DFT results

orthorhombic Pb2CuPaS5 [Cmc21] by r2SCAN shifted to the HSE06 gap -> calculated absorption onset relative to the band gap 0.43 eV, threshold energy for direct absorption of 10 per micrometer 2.73 eV, direct absorption coefficient at 589 nm 0.71 per μm, ideal PCE at 0.5 μm absorber thickness (direct transitions only) 16.5 %
orthorhombic AgPdO2 [Pmmm] by DFT-r2SCAN -> DOS at E_F 0.38 per eV per atom
brownmillerite (Ca2FeAlO5) by r2SCAN+U -> ΔE to next VB (same spin) 1.05 eV
trigonal BaEuZn2O2Se2 [P3m1] by DFT-r2SCAN -> ω_p 1.06 eV, rms band velocity at the Fermi level 2.00 ×10⁵ m/s, ρ·λ 178 ×10⁻¹⁶ Ω m², smallest intraband plasma frequency 0.29 eV, maximum plasma frequency 1.28 eV, ρλ product along the best axis 121 ×10⁻¹⁶ Ω m²
tetragonal Ir2AgGa2 [P4/mbm] by DFT-r2SCAN -> 5d-projected electron count per Ir site in the occupied bands 8.1, band center ε_5d − E_F of occupied Ir states -2.59 eV, 4d-projected electron count per Ag site in the occupied bands 9.8, band center ε_4d − E_F of occupied Ag states -4.54 eV, 4s-projected electron count per Ga site in the occupied bands 1.1, band center ε_4s − E_F of occupied Ga states -7.30 eV
GaCr5Se8 [C2/m] by DFT-r2SCAN -> shortest Cr–Se distance 2.49 Å, shortest Ga–Se distance 3.35 Å
tetragonal BaCu8Zn4 [I4/mmm] by DFT-r2SCAN -> DOS at E_F 0.45 per eV per atom
GaMoF6 [R-3] by r2SCAN+U -> hole eff. mass (ab plane) 27 m_e, m_h* (∥ c) 14 m_e
monoclinic K2TlRhCl8 [P2/m] by r2SCAN+rVV10 -> calculated spin-orbit-corrected direct band-gap energy 1.48 eV
tetragonal SrMg2Au2 [P4/mmm] by DFT-r2SCAN -> average Bader charge of Sr 1.42 e, average Bader charge of Mg 1.31 e, average Bader charge of Au -2.02 e
MgHgTe2 [P3m1] by r2SCAN+rVV10 -> density of states effective mass for electrons 0.88 m_e, CB effective density of states at 300 K 2.1e+19 per cm³, gap to the next-higher conduction band 2.27 eV, hole effective mass m_p* 1.3 m_e, m_dh* 3.7 m_e, valence-band effective DOS at 300 K 1.8e+20 per cm³
Hf5MnRh4 [P4/mmm] by DFT-r2SCAN -> average volume per atom 16.9 A^3/atom
tetragonal Cu5GaAl2 [I4/mmm] by DFT-r2SCAN -> 3d-projected electron count per Cu site in the occupied bands 9.7, band center ε_3d − E_F of occupied Cu states -3.88 eV, 4s-projected electron count per Ga site in the occupied bands 1.2, band center ε_4s − E_F of occupied Ga states -7.57 eV, 4p-projected electron count per Ga site in the occupied bands 2.9, band center ε_4p − E_F of occupied Ga states -4.16 eV
CsBiSnI6 [P312] by r2SCAN+rVV10 -> average volume per atom 49.9 A^3/atom
orthorhombic Rb2LiInP2 [Ibam] by r2SCAN+rVV10 -> 4p-projected electron count per Rb site in the occupied bands 6.0, normalized first moment of the occupied Rb 4p projected density of states about the VBM -11.93 eV, 5s-projected electron count per In site in the occupied bands 1.0, normalized first moment of the occupied In 5s projected density of states about the VBM -5.80 eV, 5p-projected electron count per In site in the occupied bands 1.9, 3p-projected electron count per P site in the occupied bands 4.4
orthorhombic CoPt [Pmma] by DFT-r2SCAN -> resistivity × MFP, worst axis 12.1 ×10⁻¹⁶ Ω m², spin polarisation of the current 52 %